- baddeleyite (ZrO2), Ta(Zr)–Y(Zr) pair, lowest-energy structure taken separately for each charge: DD-r²SCAN (remark: not checked against measurements) V_rel (q = 0) 2.1 Å3, slope of the defect formation energy versus biaxial strain in the (001) plane (tensile positive) for charge state 0 -30 meV/%, strain derivative of the defect formation energy under uniaxial tension along [100], charge state 0 -13 meV/%